First-principles data

* orthorhombic Ti$_{12}$Mo$_2$FeNi (Cmmm): DFT (PBEsol) formation enthalpy -0.1 eV per atom
* orthorhombic TaV$_2$Ge$_6$ (C222): optB86b-vdW density of states within about 0.4 eV of the Fermi energy 0.461 states/eV per atom
* monoclinic W$_2$SeTe$_3$ (Pm), ultrathin sheet, 4 layers: r2SCAN+rVV10 density of states within about 0.2 eV of the Fermi energy 0.170 states/eV per atom
* rhombohedral YZrPSe (R3m), (11$\bar{2}$0) surface plane, 7.5 Å film: DFT-LDA work function 3.6 eV